- tetragonal Ga2Ag2La (space group I4/mmm, No. 139): SG4 DOS near EF (about ±0.2 eV) 0.560 states/eV per atom
- tetragonal Na3SiH7 (space group P4/mbm, No. 127): DFT-r2SCAN calculated density 1.542 g cm⁻³, mean nearest-neighbor separation 1.881 Å, unit-cell edge length a 6.788 Å, c-axis lattice parameter 4.867 Å, average distance from the Na site to its first coordination shell 2.444 Å